First-principles data

* monoclinic CdHgSe2Te4Zn4 in P2: r2SCAN (remark: doubtful: the cell and its end members may not have kept one structure) alloy formation enthalpy from the P2 parent compounds CdZn2SeTe2 and HgZn2SeTe2 0.096 meV/atom